Computed values

Calculations on BC₃Ga₄Zr₈ [R-3m] with PET-OMAD-S (machine-learned potential) yield an E_form of -0.73 eV per atom.